DFT results

At the DFT-HSE06 level, Ir on Hf's site in HfO2 (space group P42/nmc) (remark: this charge state isn't settled) shows a closest iridium–oxygen distance, charge state +7 of 1.78 angstrom, an off-center displacement of Ir (charge state +7) of 0.34 angstrom, a closest iridium–oxygen distance, charge state +6 of 1.85 angstrom, an off-center displacement of Ir (charge state +6) of 0.33 angstrom, a closest iridium–oxygen distance, charge state +2 of 1.89 angstrom and an off-center displacement of Ir (charge state +2) of 0.50 angstrom.

According to DFT-r2SCAN, an O atom (bonded to 1 In and 2 Ga; 3.16 Å from the defect) at an O vacancy (charge 0; the missing O was bonded to 1 In and 2 Ga; nearest metals In at 1.4 Å, Ga at 1.5 Å, Ga at 2.5 Å, In at 3.4 Å and Ga at 3.6 Å) in amorphous In-Ga oxide (In:Ga = 1:5) (remark: such values missed their lab check; a learned potential made the glass) has a ¹⁷O NMR quadrupolar coupling parameter C_Q of 6.00 MHz and an asymmetry ηQ of the quadrupole coupling tensor of 0.15.

According to r2SCAN+rVV10, the reaction AlCl3 → AlCl2* + Cl* (dissociative adsorption) on Pt(111) clean surface (periodic surface cell, 1.07 nm²) (remark: its electronic state is in doubt) has a TS bond length of the Al–Cl bond that is cleaved of 3.02 angstrom and a lower bound on the imaginary mode frequency at the first-order saddle point of 74 cm^-1.

At the HISS level, an O vacancy near the interface of amorphous HfO2 on amorphous Al2O3 (1.9 Å into the amorphous Al2O3 from interface 1) (remark: one site in one model; a metastable level in HSE06; the same calculation in HSE06 missed its lab check) shows a (+1/0) charge transition level above the VBM of amorphous HfO2 of 4.14 eV.